crystal, case, theory, remark, result
(2×1)-reconstructed Si0.5Ge0.5(100) with each dimer atom capped by one H, "reaction Ge-H* + B2H6 → Ge-B2H5* + H2, 1.22 nm² cell, gas at 10 Pa", transition-state theory on optB88-vdW//r²SCAN+rVV10, not checked against measurements; one random arrangement of the alloy; other bonds change too, log10 of the rate constant of desorption of the gaseous product in s⁻¹ (250 °C) 12.0
W(110) with a (2×1) overlayer of 0.5 ML O in threefold hollow sites, "reaction Hf(NMe2)4 → Hf(NMe2)3* + NMe2* (Hf(NMe2)4 = tetrakis(dimethylamido)hafnium) at a full inhibitor layer of aniline (bound by aniline → C6H6N* + ½ H2; 3.5 per nm²), 1.70 nm² cell, gas at 10 Pa", transition-state theory on rev-vdW-DF2//r²SCAN+rVV10, "not checked against measurements; from a constrained structure, not a true saddle; the inhibitors move aside, over an unknown barrier; the product can fall back, so it assumes a further step that takes 1 s; with estimated vibrations", "log10 of the net rate per site in s⁻¹, ignoring competing reactions (150 °C) -32.6; log10 of the net rate per site in s⁻¹, ignoring competing reactions (250 °C) -29.2; log10 of the net rate per site in s⁻¹, ignoring competing reactions (350 °C) -27.8"
OH-terminated amorphous HfO2 (6.7 OH nm⁻²), "Hf(NO3)4 adsorbed on a full inhibitor layer of bis(dimethylamino)dimethylsilane (bound by SiMe2(NMe2)2 + H* → SiC4H12N* + C2H7N; 1.7 per nm²), 1.19 nm² cell", transition-state theory on optB88-vdW//r²SCAN+rVV10, not checked against measurements; one patch of a glass that a learned potential made; with estimated vibrations, Arrhenius activation energy of molecular desorption (250 °C) 0.69 eV; log10 of the rate constant of molecular desorption in s⁻¹ (150 °C) 9.5; log10 of the rate constant of molecular desorption in s⁻¹ (250 °C) 11.0; log10 of the rate constant of molecular desorption in s⁻¹ (350 °C) 12.1
bare TiN(100), "MoCl5 adsorbed on a full inhibitor layer of imidazole (bound by imidazole → C3H3N2* + ½ H2; 3.9 per nm²), less one molecule per cell,, 1.78 nm² cell", rev-vdW-DF2//r²SCAN+rVV10, "not checked against measurements; the inhibitors move aside, over an unknown barrier", molecular adsorption energy (negative if bound) -4.08 eV
pristine Ru(0001), "(cyclopentadienyl)tris(dimethylamido)hafnium adsorbed on a full inhibitor layer of octylphosphonic acid (bound by OctPO3H2 → PC8H18O3* + ½ H2; 5.7 per nm²), less one molecule per cell,, 1.57 nm² cell, gas at 10 Pa", transition-state theory on rev-vdW-DF2//r²SCAN+rVV10, not checked against measurements; the reference layer relaxed to a lower form; with estimated vibrations, "log10 of the equilibrium fractional coverage by the intact molecule, ignoring reactions (250 °C) -9.8"
pristine Cu(111), "reaction Ru(PhEt)(Et-chd) → Ru(PhEt)* + Et-chd* (Ru(PhEt)(Et-chd) = (1-ethyl-1,4-cyclohexadiene)(ethylbenzene)ruthenium) at a full inhibitor layer of acetylacetone (enol) (bound by Hacac → C5H7O2* + ½ H2; 2.7 per nm²), less one molecule per cell,, 1.48 nm² cell", r²SCAN+rVV10, "not checked against measurements; from a constrained structure, not a true saddle; the inhibitors move aside, over an unknown barrier; the top may be a constrained point on the way into the layer", "transition-state energy (relative to the separated reactants) 0.27 eV; shift of the transition-state energy by the inhibitor (inhibited less uninhibited surface, each at its best site) 0.55 eV"
OH-terminated amorphous Al2O3 (7.2 OH nm⁻²), "reaction C4H11O3Si* + H2 → Si(nBu)(OH)3 + H* at a full inhibitor layer of butyltrihydroxysilane (bound by Si(nBu)(OH)3 + OH* → SiC4H11O3* + H2O; 3.6 per nm²), 1.11 nm² cell", r²SCAN+rVV10, one patch of a glass that a learned potential made; the slab has a lower form, Bader charge of the reacting Al atom at the transition state 2.58 e; Bader charge of the reacting O atom at the transition state -1.55 e
amorphous SiO2 with 4.1 OH per nm², "reaction O-H* + HfCl4 → O-HfCl3* + HCl at a full inhibitor layer of phenylphosphonic acid (bound by PhPO3H2 + OH* → PC6H6O3* + H2O; 3.4 per nm²), 1.45 nm² cell", optB88-vdW//r²SCAN+rVV10, "not checked against measurements; a surface atom is drawn up, over an unknown barrier; one patch of a glass that a learned potential made; the slab has a lower form", reaction energy (from the separated reactants to the separated products) -0.46 eV
amorphous TiO2 with 4.1 OH·nm⁻² following the surface reaction O-H* + Ru(cymene)(chd) → O-Ru(cymene)(chd·H)*, "reaction Ru(cymene)(chd·H)* + H2 → Ru(chd·H)(H2)* + cymene (with the co-reactant's H-H bond parted), 1.46 nm² cell, gas at 10 Pa", transition-state theory on optB88-vdW//r²SCAN+rVV10, "not checked against measurements; a lower path may exist; an approximate top, which may be no true saddle; one patch of a glass that a learned potential made; with estimated vibrations", "log10 of the net rate per site in s⁻¹, ignoring competing reactions (150 °C) -15.1; log10 of the net rate per site in s⁻¹, ignoring competing reactions (250 °C) -11.6; log10 of the net rate per site in s⁻¹, ignoring competing reactions (350 °C) -9.2; log10 of the net rate per site in s⁻¹, ignoring competing reactions (450 °C) -7.4"
2×1 reconstruction of Si(100) with one NH2 and one H coadsorbed on each dimer and NH2 at the same end of every dimer in a row, "reaction Ru(tmm)(CO)3 → Ru(tmm)(CO)2* + CO (Ru(tmm)(CO)3 = tricarbonyl(trimethylenemethane)ruthenium) at a full inhibitor layer of butanethiol (bound by BuSH + NH2* → C4H9S* + NH3; 3.4 per nm²), less one molecule per cell,, 1.18 nm² cell, gas at 10 Pa", transition-state theory on r²SCAN+rVV10, not checked against measurements; an unconfirmed saddle; the separated products may be too high; with estimated vibrations, "log10 of the net rate per site in s⁻¹, ignoring competing reactions (150 °C) -16.6; log10 of the net rate per site in s⁻¹, ignoring competing reactions (250 °C) -13.4; log10 of the net rate per site in s⁻¹, ignoring competing reactions (350 °C) -11.2"
amorphous Si3N4 with 4.3 NH2 and 4.3 NH per nm², "reaction [C6H5O]* + Hf(NMe2)4 → NMe2* + [C6H5O]Hf(NMe2)3 (Hf(NMe2)4 = tetrakis(dimethylamido)hafnium) at a full inhibitor layer of phenol (bound by phenol → C6H5O* + H*; 1.7 per nm²), 1.16 nm² cell", r²SCAN+rVV10, "not checked against measurements; from a constrained structure, not a true saddle; its edge-sharing tetrahedra may be unusually reactive; one patch of a glass that a learned potential made; the slab has a lower form", transition-state energy (relative to the separated reactants) 0.79 eV; activation barrier (from the adsorbed state) 1.92 eV
bare CoSi2(111) slab with a Si-Co-Si top trilayer, "tricarbonyl(trimethylenemethane)ruthenium adsorbed on a full inhibitor layer of (dimethylamino)trimethylsilane (bound by SiMe3(NMe2) → SiC5H14N* + H*; 2.7 per nm²), less one molecule per cell,, 1.10 nm² cell", r²SCAN+rVV10, -, shortest distance from the molecule's H to an inhibitor's H 2.09 Å; height of the precursor's Ru above the undisturbed layer's top heavy atom -0.5 Å; net Bader charge of the adsorbed molecule -0.05 e
"hydroxylated wurtzite ZnO(0001), with 5.6 bridging OH per nm²", "HfCl4 adsorbed on a full inhibitor layer of aniline (bound by aniline + OH* → C6H6N* + H2O; 4.9 per nm²), less one molecule per cell,, 1.44 nm² cell, gas at 10 Pa", transition-state theory on optB88-vdW//r²SCAN+rVV10, not checked against measurements; the polar slab has an unscreened field; with estimated vibrations, "log10 of the equilibrium fractional coverage by the intact molecule, ignoring reactions (250 °C) -6.5"
"amorphous Si2N2O (1.7 NH2/nm², 3.4 OH/nm², 3.4 NH/nm²)", "reaction N-H* + Hf(MeCp)2Me(OMe) → N-Hf(MeCp)2Me* + MeOH (Hf(MeCp)2Me(OMe) = methoxo(methyl)bis(methylcyclopentadienyl)hafnium), 1.18 nm² cell, gas at 10 Pa", transition-state theory on HSE06-D3(BJ)//r²SCAN+rVV10, r2SCAN+rVV10 missed its lab check on sticking probabilities; its edge-sharing tetrahedra may be unusually reactive; one patch of a glass that a learned potential made; the slab has a lower form; with estimated vibrations, log10 of the rate constant of the reaction from the adsorbed state in s⁻¹ (250 °C) -0.8
"disordered RuO2/Ru(0001) with 3.8 OH nm⁻², a stand-in for ruthenium's native oxide", "reaction O-H* + Mo(NtBu)2(NMe2)2 → O-Mo(NtBu)(NHtBu)(NMe2)2* (Mo(NtBu)2(NMe2)2 = bis(tert-butylimido)bis(dimethylamido)molybdenum), 1.57 nm² cell", r²SCAN+rVV10, this method missed its lab check on barriers; a structure isn't fully relaxed; includes a change of the surface's moments; its electronic state is in doubt; one patch of a glass that a learned potential made, activation barrier (from the adsorbed state) 1.17 eV
"amorphous WO3 with 4.1 OH per nm² (a model of tungsten's native oxide), carrying the product of Mo(C6H6)2 → Mo(C6H6)* + C6H6", "reaction Mo(C6H6)* + H2 → MoH(C6H6)* + H* (with that H on an atom that held the fragment), 1.46 nm² cell", optB88-vdW//r²SCAN+rVV10, not checked against measurements; a higher saddle may lie on the way; a lower path may exist; a spin crossing wasn't calculated; its electronic state is in doubt; one patch of a glass that a learned potential made; the precursor's own reaction is doubtful, activation barrier (from the adsorbed state) 0.99 eV; transition-state energy (relative to the separated reactants) 0.86 eV